compound	system	theory	remark	result
Heusler InAg<sub>2</sub>Li	-	LAK	not checked against measurements	A<sub>FS</sub> (sum of spin-up and spin-down) 32.3 Å⁻²; ⟨v<sub>F</sub>⟩ 13.6 ×10⁵ m/s; density of states at the Fermi level 0.266 states/(eV atom)
formation of [BaF(H<sub>2</sub>O)<sub>7</sub>]⁺ from [Ba(H<sub>2</sub>O)<sub>9</sub>]²⁺ and F⁻ in aqueous solution with release of 2 H<sub>2</sub>O	-	r2SCAN-D4/SMD//B3LYP-D4 with 12 explicit outer waters	the same calculation in ωB97M-V/SMD missed its lab check; the method's mean absolute error on like measurements is 1.9 log units	log10 of the stability constant at 25 °C 0.4
Zn at the coincidence interface of Cu(111) with N-terminated TiN(111)	one solute atom per 0.66 nm², matched at 4:3 surface cells, rotated by 30°, TiN strained by -2.4% and -2.4%	GGA-PBEsol	the same calculation in r2SCAN missed its lab check; an idealized interface, with no sites tried inside the TiN	Δ(2γ_int) per solute atom in the Rice-Wang model, solute on the Cu fracture surface (negative = embrittling) -0.24 eV
the reactant complex of the gas-phase ligand exchange Sn(N(CH3)2)4 + AlH3 → SnH(N(CH3)2)3 + AlH2(N(CH3)2)	singlet	ωB97X-D3(BJ)	-	tin–nitrogen distance for the bond that the reaction cleaves 2.13 Å; MBO(Sn–N) for the bond broken during the reaction 0.57; aluminum–hydrogen distance for the bond that the reaction cleaves 1.64 Å; MBO(Al–H) for the bond broken during the reaction 0.73; separation of the tin and hydrogen atoms between which the reaction forms a bond 2.39 Å; Sn-H Mayer bond order (bond formed by the reaction) 0.22
H-terminated Si(100)-(2×1) (one H per dimer atom)	etch step (*Si)2(*SiH)SiH + F2(g) → (*Si)(*SiH)SiHF + *SiF (F2 breaking the Si-Si back bond; biaxially strained by +2%), lateral cell size: 1.23 nm²	r2SCAN+rVV10	-	Δμ per cell along the outward normal (final minus initial surface, any gaseous product removed) -0.19 e Å
InGaZnO<sub>4</sub> with an amorphous structure	O atom (of a hydroxyl; neighbours Ga at 1.89 Å (which has 4 O), Zn at 2.01 Å (5 O); H at 0.971 Å; 0.97 Å from the defect) at interstitial H (charge +1; as a hydroxyl; nearest metals Zn at 2.2 Å, Ga at 2.4 Å, In at 2.7 Å, Ga at 2.8 Å and In at 2.9 Å)	r2SCAN ΔSCF	a learned potential made the glass; without the cell's charged background, about 0.2 eV higher per unit of positive charge	O 1s core-level binding energy shift relative to the O average in the defect-free film 1.49 eV
amorphous In-Ga-Zn oxide (In:Ga:Zn = 5:1:6)	In atom (neighbours O at 2.07, 2.09, 2.13, 2.21 and 2.39 Å; nearest metal In at 3.27 Å; 2.24 Å from the defect) at an O vacancy (charge +1; the missing O was bonded to 4 In; nearest metals In at 1.7 Å, In at 2.2 Å, In at 2.3 Å, In at 2.4 Å and Zn at 3.7 Å)	r²SCAN	not checked against measurements; a learned potential made the glass; it may ionize in a larger cell; this method's Ga and In couplings were 30 to 70% too small in two measured radicals; the isotropic part lacks core polarization; this form is never the stable one in HSE06	a<sub>iso</sub>(¹¹⁵In) 401 MHz; principal ¹¹⁵In hyperfine coupling constant of least magnitude 395 MHz; ¹¹⁵In HFCC (intermediate-magnitude principal component) 396 MHz; principal ¹¹⁵In hyperfine coupling constant of greatest magnitude 413 MHz
4H-SiC	silicon–carbon divacancy (V<sub>Si</sub>–V<sub>C</sub>), Si_h–C_k site pair, total magnetization 1 μ_B (q = +1) and 2 μ_B (q = 0)	HSE	the spin is unsure; may be a broken-symmetry spin state	mass-weighted atomic displacement between the relaxed +1 and 0 charge states 0.73 amu^½ Å; largest shift in atomic position between the relaxed +1 and 0 charge states 0.07 Å
the gas-phase dissociative ionization e⁻ + InMeCl → InMe + Cl⁺ + 2 e⁻	-	ωB97M-V//ωB97X-D3(BJ)	not checked against measurements	thermodynamic threshold energy at 0 K 15.76 eV
clean monoclinic HfO<sub>2</sub>(001) slab	Cl atom (bonded to 2 Hf of the surface) of reacted BCl3 (split into BCl2 (on Hf and O) and Cl (on Hf)), surface concentration Γ = 0.95 nm⁻²	HSE06 ΔSCF on r2SCAN+rVV10 geometries	its lab check passed, but had no case like this; the surface is metastable, as it has a lower form; other products may be lower	Cl 2p3/2 core ionization energy (relative to the vacuum level of the surface with no adsorbate, calibrated using one experimental peak) 204.21 eV
gas-phase ion-pair dissociation e⁻ + CdI<sub>2</sub> → CdI⁺ + I⁻ + e⁻	-	CCSD(T)//ωB97X-D3(BJ)	not checked against measurements	thermodynamic threshold energy at 0 K 7.99 eV
isolated neutral O–Re diatomic system	lowest-energy state found, with respect to the isolated atoms	scalar-relativistic ωB97M-V	not checked against measurements	potential energy of interaction with the atoms 0.2 Å apart 9377.3 eV; potential energy of interaction with the atoms 0.25 Å apart 5751.5 eV; potential energy of interaction with the atoms 0.3 Å apart 3731.1 eV; potential energy of interaction with the atoms 0.35 Å apart 2486.2 eV; potential energy of interaction with the atoms 0.4 Å apart 1710.3 eV; potential energy of interaction with the atoms 0.45 Å apart 1213.8 eV
Si<sub>36</sub>O<sub>75</sub>H<sub>6</sub> model of amorphous SiO<sub>2</sub> with a 1:6 OH-to-Si ratio	reaction Si-O + H2 → Si-H + H-O of one molecule with one Si-O bond, in the product state after cleavage of one typical Si–O bond (length 1.61 Å, Si–O–Si angle 157°, Si center bound to 4 O, departing O to 2 Si)	r2SCAN+rVV10	the glass is a bond-switching model	d(Si–O) between the attacked and leaving atoms 3.18 Å; d(Si–H) between the attacked atom and the attacking atom from the molecule 1.46 Å; r(attacking H···transferred H) 3.33 Å; interatomic distance between the departing O and the migrating H 0.97 Å
bare RuAl(110) surface	surface Ru atom (bonded to 6 Al and 4 Ru, and to Cl of the adsorbate; 0.2 Å above the adsorbate-free surface's top heavy atom; one of 3 alike) beside intact adsorbed SnCl4, surface concentration Γ = 1.00 nm⁻²	r2SCAN on r2SCAN+rVV10 geometries	partly dissociated, with a bond stretched by over 18%; at best metastable, as a reacted form is lower	net Bader charge of the ruthenium atom in the ground state -1.41 e; Bader charge of Ru with the core hole (hole charge included) -1.30 e; highest minus lowest initial-state Ru 3d5/2 core-level shift (CLS) among like atoms 0.05 eV
methylated amorphous SiO2 (a model of SiOCH), with 2.8 Si-CH3 and 1.4 OH per nm²	reaction [C4H9O3P]H* + MoO2Cl2 → [C4H9O3P]MoO2Cl* + HCl at a full inhibitor layer of butylphosphonic acid (bound by BuPO3H2 + OH* → PC4H10O3* + H2O; 0.7 per nm²), 1.45 nm² cell	optB88-vdW//r2SCAN+rVV10	not checked against measurements; one patch of a glass that a learned potential made; the slab may have a lower form	reaction energy between isolated reactants and isolated products -0.19 eV
stepped W(110) surface with a single Pd adatom at a close-packed step	-	transition-state theory on RPBE with r2SCAN+rVV10's prefactor	the same calculation in r2SCAN+rVV10 missed its lab check on barriers	jump rate per path parallel to the step at its foot, 25 °C 3.5e+07 s⁻¹; jump rate per path parallel to the step at its foot, 100 °C 3.1e+08 s⁻¹; jump rate per path parallel to the step at its foot, 250 °C 3.8e+09 s⁻¹; jump rate per path parallel to the step at its foot, 400 °C 1.5e+10 s⁻¹
interstitial oxygen in amorphous indium gallium oxide (In:Ga = 3:1)	where, in charge state 0, a peroxide bond joins an O lying 2.11 and 2.13 Å from two In atoms to an O lying 2.12 Å from In and 2.14 Å from Ga	HSE06 (relaxed in HSE06)	a learned potential made the glass; not checked against measurements, and a related check on crystals missed; one site in one model; includes a lasting rearrangement of the glass	charge-state transition level (0/-1) under the CBM 0.12 eV; charge-state transition level (0/-2) referenced to the VBM 1.63 eV; charge-state transition level (0/-1) referenced to the VBM 2.18 eV
aqueous [GaCl(H2O)5]²⁺	octahedral, singlet	ωB97M-V/SMD//B3LYP-D4 with 12 explicit outer waters	-	net IAO charge on the outer-sphere waters 0.75 e
HfO<sub>2</sub> in the tetragonal P42/nmc structure with Sr replacing 3.12% of the cations, charge-balanced by vacancies on 1.56% of the O sites	coherent with the (111) plane of the polar phase at +3% biaxial strain, in its own most stable orientation, one SQS supercell (Hf<sub>31</sub>SrO<sub>63</sub>)	r2SCAN+rVV10	this method missed its lab check; the tetragonal cell is distorted, and is tetragonal only on average	orientationally averaged static dielectric constant, clamped cell 25.0; static ε<sub>zz</sub> at fixed strain, z along the film normal and the fourfold axis at about 55° to z 21.2; smallest principal static relative permittivity, strain-clamped 20.2; median principal value of the static relative permittivity tensor, constant strain 25.1; maximum principal static dielectric constant, strain-clamped 29.7
Pca2₁ Hf<sub>0.5</sub>Zr<sub>0.5</sub>O<sub>2</sub> with Sc on 6.25% and Ta on 6.25% of the cation sites	zero stress, single Hf<sub>14</sub>Zr<sub>14</sub>Sc<sub>2</sub>Ta<sub>2</sub>O<sub>64</sub> SQS cell, homogeneous polarization switching with polar and spacer layers interchanged	HSE06 on r2SCAN+rVV10 geometries	another path to the same state is lower	calculated VBM–CBM gap (at the transition state) 5.76 eV
reaction Al(CH3CH(CH2)CH3)* + H* → Al* + CH3CH(CH3)CH3* on Al-terminated θ-CuAl2(001)	-	harmonic transition-state theory on r2SCAN+rVV10//rev-vdW-DF2	the same calculation in rev-vdW-DF2 missed its lab check on barriers; a lower minimum lies just before the saddle	log10 of the site-normalized forward rate constant in s⁻¹ at unit coverages, 200 °C -2.7; log10 of the site-normalized forward rate constant in s⁻¹ at unit coverages, 300 °C 0.0; log10 of the site-normalized forward rate constant in s⁻¹ at unit coverages, 400 °C 1.9
the reaction 2 RuAl(s) + Ru(chd)(CO)3(g) → Al2O3(s) + 3 Ru(s) + 7 C(s) + 2 CH4(g)	chd: 1,3-cyclohexadiene	RPBE//rev-vdW-DF2	this method missed its lab check, putting depositions too far uphill	ZPE-uncorrected reaction energy (electronic energies only) -8.23 eV; Gibbs reaction energy at 200 °C, all gases at 1 bar each -8.06 eV; Gibbs reaction energy at 300 °C, all gases at 1 bar each -8.02 eV; Gibbs reaction energy at 400 °C, all gases at 1 bar each -7.95 eV
amorphous In-Ga-Zn-O (In:Ga:Zn = 4:2:3)	96 O atoms, defect-free, melt-quenched sample 4	r²SCAN	not checked against measurements; a learned potential made the glass	site-to-site standard deviation of the initial-state oxygen 1s core-level shift 0.37 eV; lowest O 1s binding energy relative to the mean over O atoms (initial state) -1.28 eV; highest O 1s binding energy shift from the atoms' average in the initial-state approximation 0.89 eV
isolated neutral Se–Sr diatomic system	lowest-energy state found, with respect to the isolated atoms	scalar-relativistic ωB97M-V	not checked against measurements	potential energy of interaction with the atoms 0.3 Å apart 8259.9 eV; potential energy of interaction with the atoms 0.35 Å apart 5588.1 eV; potential energy of interaction with the atoms 0.4 Å apart 3872.5 eV; potential energy of interaction with the atoms 0.45 Å apart 2772.9 eV; potential energy of interaction with the atoms 0.5 Å apart 2058.9 eV; potential energy of interaction with the atoms 0.6 Å apart 1127.8 eV